First-principles data

Compound, Space group, Functional, Result, expt.
Bi2Pb2O7, Fd-3m, DFT (PBEsol), hole mass (harmonic mean over directions) 4.314 m_e, -
cubic perovskite potassium manganese chloride, -, DFT-LDA, hole mass (harmonic mean over directions) 1.022 m_e; largest spin moment on one atom 4.173 μB, "KMnCl3 (orthorhombic, Pnma): ordered moment 3.78 μB (for Mn, 1.4 K)"